formula & case & functional & remark & ΔE_seg for the most stable segregation site, bulk Mo substitutional reference (negative = attractive) [eV] \\
\hline
As impurity at the bcc-Mo Σ11(332)[1-10] STGB & one solute per 0.93 nm² of boundary area & RPBE & the same calculation in r2SCAN missed its lab check & -0.81 \\